formula & space group & case & method & result \\
\hline
ScRu4B4 & I41/acd & Ru 3d core level, reference: ruthenium, in space group 194 & r2SCAN & binding energy from the Fermi level 279.50 eV; binding energy shift -0.50 eV; initial state part of the shift -0.69 eV; screening part of the shift 0.18 eV \\
cubic Ti₄C₃N & Pm-3m & N 1s & HSE06 & binding energy from the Fermi level 396.49 eV \\
tetragonal HgSn₂Bi₂ & I4/mmm & Hg 4f, reference: mercury, in space group 166 & r2SCAN & binding energy from the Fermi level 99.84 eV; binding energy shift -0.06 eV; initial state part of the shift -0.66 eV; screening part of the shift 0.61 eV \\
orthorhombic Ho₃Tl₅ & Cmcm & Tl 4f, reference: thallium, in space group 194 & r2SCAN & binding energy from the Fermi level 117.60 eV; binding energy shift -0.20 eV; initial state part of the shift 0.01 eV; screening part of the shift -0.21 eV \\
TbOs2Si2 & I4/mmm & Si 2p core level, reference: silicon, in space group 227 & r2SCAN & binding energy from the Fermi level 98.49 eV; binding energy shift -0.30 eV; initial state part of the shift -0.19 eV; screening part of the shift -0.11 eV \\
cubic Nb₃Al₂C & P4₁32 & Al 2p3/2 & HSE06 & binding energy from the Fermi level 72.43 eV \\
hexagonal Ir₂B₃ & P6₃/mmc & Ir 4f, reference: iridium, in space group 225 & r2SCAN & binding energy from the Fermi level 61.33 eV; binding energy shift 0.53 eV; initial state part of the shift 0.22 eV; screening part of the shift 0.31 eV \\
CuV2S4 & Fd-3m & Cu 2p core level, reference: copper, in space group 225 & r2SCAN & binding energy from the Fermi level 932.11 eV; binding energy shift -0.59 eV; initial state part of the shift -0.52 eV; screening part of the shift -0.06 eV \\
trigonal Pt₂Al₃ & P-3m1 & Pt 4f7/2 & HSE06 & binding energy from the Fermi level 71.46 eV \\
C15 TaV₂ & Fd-3m & V 2p, reference: vanadium, in space group 229 & r2SCAN & binding energy from the Fermi level 511.77 eV; binding energy shift -0.33 eV; initial state part of the shift -0.44 eV; screening part of the shift 0.11 eV \\
γ-TiAl & P4/mmm & Ti 2p core level, reference: titanium, in space group 194 & r2SCAN & binding energy from the Fermi level 453.27 eV; binding energy shift -0.53 eV; initial state part of the shift -0.36 eV; screening part of the shift -0.17 eV \\
Hf2Pd & I4/mmm & Hf 4f core level, reference: hafnium, in space group 194 & r2SCAN & binding energy from the Fermi level 14.19 eV; binding energy shift -0.01 eV; initial state part of the shift -0.08 eV; screening part of the shift 0.06 eV \\
Ti4Ge3Si & P21/m & Ti 2p core level, reference: titanium, in space group 194 & r2SCAN & binding energy from the Fermi level 454.09 eV; binding energy shift 0.29 eV; initial state part of the shift 0.28 eV; screening part of the shift 0.02 eV \\
trigonal Y₂Rh₁₂Si₇ & P-3 & Rh 3d, reference: rhodium, in space group 225 & r2SCAN & binding energy from the Fermi level 307.13 eV; binding energy shift -0.07 eV; initial state part of the shift -0.45 eV; screening part of the shift 0.37 eV \\
orthorhombic Cu₃Al & Pmmn & Cu 2p, reference: copper, in space group 225 & r2SCAN & binding energy from the Fermi level 933.34 eV; binding energy shift 0.64 eV; initial state part of the shift 0.65 eV; screening part of the shift -0.01 eV \\
tetragonal Nb₅Sb₄ & I4/m & Nb 3d, reference: niobium, in space group 229 & r2SCAN & binding energy from the Fermi level 203.05 eV; binding energy shift 0.75 eV; initial state part of the shift 0.82 eV; screening part of the shift -0.07 eV \\
B27 iron monoboride & - & B 1s, reference: ZrB2, in space group 191 & r2SCAN & binding energy from the Fermi level 187.97 eV; binding energy shift 0.07 eV; initial state part of the shift 0.32 eV; screening part of the shift -0.24 eV \\
cubic Ti₇TaN₈ & Fm-3m & Ta 4f, reference: tantalum, in space group 229 & r2SCAN & binding energy from the Fermi level 23.80 eV; binding energy shift 2.20 eV; initial state part of the shift 2.13 eV; screening part of the shift 0.07 eV \\
orthorhombic HfIrGe & Pnma & Hf 4f, reference: hafnium, in space group 194 & r2SCAN & binding energy from the Fermi level 14.76 eV; binding energy shift 0.56 eV; initial state part of the shift 0.53 eV; screening part of the shift 0.02 eV \\
PdAl & P213 & Al 2p3/2 core level & HSE06 & binding energy from the Fermi level 72.69 eV \\
hexagonal Zr₆FeAl₂ & P-62m & Al 2p, reference: aluminium, in space group 225 & r2SCAN & binding energy from the Fermi level 71.24 eV; binding energy shift -1.46 eV; initial state part of the shift -1.53 eV; screening part of the shift 0.07 eV \\
tetragonal cobalt distannide & I4/mcm & Co 2p, reference: CoTe2, in space group 164 & r2SCAN & binding energy from the Fermi level 777.88 eV; binding energy shift -0.18 eV; initial state part of the shift 0.07 eV; screening part of the shift -0.25 eV \\
hexagonal Mn₃Al₁₀ & P6₃/mmc & Al 2p, reference: aluminium, in space group 225 & r2SCAN & binding energy from the Fermi level 72.47 eV; binding energy shift -0.23 eV; initial state part of the shift -0.40 eV; screening part of the shift 0.17 eV \\
tetragonal Sr₂Nb₅O₉ & P4/mmm & Nb 3d, reference: niobium, in space group 229 & r2SCAN & binding energy from the Fermi level 204.37 eV; binding energy shift 2.07 eV; initial state part of the shift 2.08 eV; screening part of the shift -0.01 eV \\